Calculated properties

orthorhombic GaTi2Si3(010) slab in Amm2, 3.6 Å thick film by GGA-PBEsol => E_surf 2.19 J/m^2
cubic InPdBa(110) slab in P2_13, 10.1 Å thick film by TM (remark: doubtful: it includes the strain energy of another functional's geometry) => E_surf 0.71 J/m^2
tetragonal SnVO4(110) slab in I4_1md, 13.9 Å thick film by PET-OMat-S (machine-learned potential) => E_surf 0.95 J/m^2
monoclinic Sc5YP6(010) slab in C2/m, 11.3 Å thick film by HSE (remark: doubtful: it includes the strain energy of another functional's geometry) => E_surf 1.68 J/m^2
Y3GaSi3 in Imm2, (100) surface, 9.7 Å film by HSE (remark: doubtful: it includes the strain energy of another functional's geometry) => E_surf 1.26 J/m^2
NbZnGa in P4/nmm, (100) surface, 9.2 Å film by rMS-RPBEl (remark: doubtful: it includes the strain energy of another functional's geometry) => E_surf 1.98 J/m^2
tetragonal CuIr2O6(100) slab in P4_2/mnm, 6.7 Å thick film by GGA-PBEsol => E_surf 1.65 J/m^2
tetragonal In2Au2La(100) slab in I4/mmm, 6.5 Å thick film by MACE-MPA-0 (machine-learned potential) => E_surf 0.74 J/m^2